DFT results

A Cl atom (bonded to Al, and to Hf of the surface; one of 2 alike) of intact adsorbed AlCl3 on a-HfO2 with F coverage of 6.7 nm⁻² (coverage = 0.84/nm2) was studied in HSE06 ΔSCF on r²SCAN+rVV10 geometries (remark: not checked against measurements; one small patch, and a learned potential made the glass; the surface is metastable, as it has a lower form), where its core-level Cl 2p3/2 binding-energy shift (relative to Cl bonded to Al in gaseous AlCl3) equals -0.48 eV.
Within r²SCAN ΔSCF on r²SCAN+rVV10 geometries, a Cl atom (in ClCrO2; bonded to Cr) of the adsorbed product of the step O-H* + CrO2Cl2 → O-CrO2Cl* + HCl on (101) surface of α-cristobalite SiO2 with a single-silanol density of 4.9 nm⁻² (coverage = 0.61/nm2) (remark: not checked against measurements; the product may have lower forms; less sure, as electrons probably drifted into a level that the hole pulls down) is found to have a core-level Cl 2p3/2 binding-energy shift (relative to Cl bonded to Cr in gaseous CrO2Cl2) of -0.66 eV and a final-state (screening) part of the Cl 2p3/2 shift (relative to Cl bonded to Cr in gaseous CrO2Cl2) of -0.77 eV.